Simulation summary

Calculations on Ba2BiSbS6 (No. 12) (+3% strain applied along the [100] axis) with GGA-PBE yield a calculated band gap Eg of 0.00 eV.

With DFT-LDA, we obtain for alpha-SnO (P4/nmm starting geometry) a C33 of 44.08 GPa and a C44 of 29.98 GPa.

Calculations on Ga4N3As (No. 25) ([010]–[100] shear strain: +1.5%) with GGA-PBE yield a mean density of states in a window of roughly ±0.2 eV centred on EF of 0.087 states/eV per atom, an energy relative to the unstrained structure of 0.504 meV atom⁻¹ and a shearing stress of 0.757 GPa.

Calculations on ScPS4 (No. 82) with GGA-PBE yield a softest optical mode frequency at q = 0 (negative if unstable) of 66.52 cm⁻¹, a one-third of the trace of the high-frequency dielectric tensor of 5.491 and a long-wavelength index of refraction (isotropic average) of 2.343.